DFT results

Ca-doped SrTiO3 perovskite (4 Ca replacing Sr per 8 f.u.), one quasi-random cell, (111) film clamped to the lattice of SrRuO3, space group P1, pseudocubic axes a ≤ b ≤ c by r2SCAN+rVV10 (remark: not checked against measurements; the perovskite cell's tilts and polarity may come from its cation order) => maximum lattice angle deviation from 90° 1.1 deg